Computed values

formula, space group, theory, remark, result
Ta2Ga, No. 140, r2SCAN, -, net spin moment 0.0 μ_B/atom
Fd-3m CoCr2O4(110) on Pn-3m Cu2O(110), -, r²SCAN+rVV10 with HSE06 band edges, -, valence band offset ΔEv (positive if lower in the substrate) -1.10 eV; conduction band offset ΔEc (positive if lower in the substrate) 0.796 eV
spinel ZnCr2O4(100) deposited on cubic C(100), -, r²SCAN+rVV10, -, minimum distance across the interface d_min 1.23 Å; interfacial dipole shift 0.0517 eV
PtSTe on ZrSSe, -, r²SCAN+rVV10 with HSE06 band edges, "unreliable, as it has next to no gap; this method failed a lab check: barrier for holes", valence band offset ΔEv (positive if lower in the top layer) -1.11 eV
hexagonal Mg(10-10) deposited on monoclinic As2Te3(100), -, r²SCAN+rVV10, this method failed a lab check: work of separation, work of separation 1.21 J m-2
tetragonal MgF2(101) deposited on orthorhombic LaFeO3(110), -, r²SCAN+rVV10, -, work of separation 1.20 J m-2; minimum distance across the interface d_min 1.97 Å; interfacial dipole shift 1.17 eV
trigonal CaMg2N2(0001) deposited on antiperovskite Sr3BiN(110), -, r²SCAN+rVV10, -, work of separation 0.450 J m-2; minimum distance across the interface d_min 2.70 Å; interfacial dipole shift 0.285 eV
rhombohedral AlF3(10-14) deposited on tetragonal Ga2AsP(100) [zincblende (110)], -, r²SCAN+rVV10, -, work of separation 0.646 J m-2; minimum distance across the interface d_min 2.05 Å; interfacial dipole shift 1.52 eV